With TPSS, we obtain for hexagonal BaCl$_2$ (remark: doubtful: it includes the strain energy of another functional's geometry) an energy relative to the Pnma phase of 4.26 meV/atom.

With PW91, we obtain for CaH2 (space group P42/mnm) (remark: doubtful: it includes the strain energy of another functional's geometry) an energy relative to the Pnma phase of 115.0 meV/atom.

Calculations on Mg2SiO4 (space group P-3m1) with rigid-ion Morse (force field) yield an energy relative to the Pnma phase of 65.60 meV/atom.

Calculations on SnS (space group P6$_3$mc) with PBEsol yield an energy relative to the Pnma phase of 193.7 meV/atom.

With vdW-DF, we obtain for CaF2 (space group Fm-3m) an energy relative to the Pnma phase of -40.94 meV/atom.

Calculations on PtGe (space group F$\bar{4}$3m) with r2SCAN (remark: doubtful: it includes the strain energy of another functional's geometry) yield an energy relative to the Pnma phase of 270.1 meV/atom.

Calculations on anatase (TiO$_2$) with r2SCAN (remark: doubtful: it includes the strain energy of another functional's geometry) yield an energy relative to the Pnma phase of -69.52 meV/atom.

With PET-OMat-S (machine-learned potential), we obtain for MnAs (space group P6$_3$/mmc) (initial space group P63/mmc) an energy relative to the Pnma phase of 42.54 meV/atom.

With PBE, we obtain for PtSi (space group Pm-3m) (remark: doubtful: it includes the strain energy of another functional's geometry) an energy relative to the Pnma phase of 442.2 meV/atom.

Calculations on Al$_2$SiO$_5$ (space group C2/c) with rSCAN (remark: doubtful: it includes the strain energy of another functional's geometry) yield an energy relative to the Pnma phase of 78.00 meV/atom.

Calculations on KNO3 (space group R32) with LDA yield an energy relative to the Pnma phase of 30.58 meV/atom.

With PBE+D2, we obtain for LiFePO$_4$ (space group Fdd2) (remark: doubtful: it includes the strain energy of another functional's geometry) an energy relative to the Pnma phase of 48.44 meV/atom.